Formula	Symmetry	Case	Method	Volume [Å³ per atom]
Ga2 In1 P3	No. 36	+2.4% biaxial strain in the (100) plane	PET-MAD-S 1.6 (machine-learned potential)	22.7
F3 In1 Mg1	No. 221	-	HSE06	13.7
Gd3 O12 Sc3 Te1	No. 146	-	PBEsol	12.6
Al2 Ca6 O1	No. 12	-	r2SCAN	26.9